r²SCAN run on LaPd4Zn2Al [#166] finished: Zn 3d orbital occupancy per atom = 10, occupied Zn 3d band centre relative to EF = -7.37 eV, Al 3p orbital occupancy per atom = 2.4, occupied Al 3p band centre relative to EF = -4.13 eV
r²SCAN run on Ca4RhAu3 [#166] finished: Ca 3d PDOS at EF (states/eV/Ca atom) = 0.52, Rh 4d PDOS at EF (states/eV/Rh atom) = 0.27, Au 5d PDOS at EF (states/eV/Au atom) = 0.034
r²SCAN run on Sr3Rh4Ge4 [#71] finished: optical dielectric constant (real part, 633 nm) = -2.5, absorptive part ε2 of the complex permittivity for 633 nm light = 15
r²SCAN run on CaYAuSn [F-43m] finished: average QTAIM atomic volume of Ca = 13.9 Å3, average QTAIM atomic volume of Y = 17.3 Å3, average QTAIM atomic volume of Au = 33.1 Å3, average QTAIM atomic volume of Sn = 37.2 Å3
r²SCAN run on NaPdH3 [#221] finished: Pd–H nearest-neighbor distance = 1.79 angstrom, Na–H nearest-neighbor distance = 2.53 angstrom
r²SCAN run on Zr4VZn3 [#123] finished: Zr–Zn nearest-neighbor distance = 2.89 angstrom, Zr–V nearest-neighbor distance = 2.92 angstrom
r²SCAN run on Sc3Ru2Cd [#123] finished: free-carrier plasma frequency = 5.17 eV, vF,rms = 5.59 ×10⁵ m/s, electrical resistivity times electron MFP = 10.9 ×10⁻¹⁶ Ω m², lowest Drude plasma frequency = 5.07 eV, ωp,max = 5.36 eV, ρ0λ along the best axis = 10.8 ×10⁻¹⁶ Ω m²
r2SCAN+U run on CsK2Mo3F12 [#166] finished: valence-band effective DOS at 300 K = 4.6e+20 per cm³, valence-band separation Ev1 − Ev2 within the VBM spin channel = 0.15 eV, energy separation between the spin-up and spin-down valence-band maxima = 0.23 eV
HSE run on NiSe2 [#12] finished: maximum absolute site-projected moment within Ni spheres = 1.23 μB
r²SCAN run on TaNbMnB4 [Imm2] finished: enthalpy of formation = -0.70 eV/atom
r2SCAN+U run on LiCuMnO4 [Imma] finished: volume = 9.7 Å³/atom
r²SCAN run on Ba3Au3Zn2 [#63] finished: enthalpy of formation = -0.61 eV/atom